N12 predicts that Hf₅Te₄(1 1 0) surface [I4/m, tetragonal] (22.5 Å film) has a computed band gap of 0.00 eV.
PBEsol predicts that ZnNi₄Sc₅(1 1 0) surface [P4/mmm, tetragonal] (6.7 Å film) has a work function of 3.66 eV.
SevenNet-l3i5 (machine-learned potential) gives Ru₂YCP [Cmcm, orthorhombic] a volume of 14.8 Å³ per atom.
LDA gives a neutral O vacancy (site 7 of 8) in Al2TaNbO8 [Cm] (36-atom cell) a computed widest gap near the Fermi level of 2.632 eV and a computed gap between filled and empty levels of 0.878 eV.
PBEsol predicts that I substituting for S (site 2 of 3) in NaScP2S6 [Fdd2] (1 in 24) has a net spin moment of the cell of 1 μB and a largest spin moment on one atom of 0.216 μB.
MEAM (force field) gives CuAg₅(0 1 0) surface [Cm, monoclinic] (8.5 Å film) a surface energy of 0.94 J/m².
HSE06 gives europium replacing calcium in BiPd₆Ca [P4/mmm, tetragonal] (1 in 4) a substitution energy of 0.28 eV.
PBEsol gives Cl substituting for C in Mo4InGeC2 [P-6m2] (1 in 8) a density of states within about 0.4 eV of the Fermi level of 0.578 states/eV per atom.
r2SCAN predicts that the neutral yttrium vacancy in WCoYNaO₆ [P2₁, monoclinic] (40-atom cell) has a net spin moment of the cell of 15 μB and a largest spin moment on one atom of 2.978 μB.
r2SCAN gives the (100) surface of Ni7Cu3 [C2/m] (12.3 Å film) a density of states within about 0.2 eV of the Fermi level of 0.971 states/eV per atom, a spin polarisation near the Fermi level of -68.08 % and a largest spin moment on one atom of 0.876 μB.
PBEsol predicts that manganese replacing gallium in D03 GaFe₃ (1 in 8) has a substitution energy of 0.82 eV.
PBEsol+DMFT gives Ir₂MnHf [Pmmm, orthorhombic] a largest lasting moment of a d shell in the paramagnet of 3.722 μB and a largest instantaneous moment of a d shell of 3.861 μB.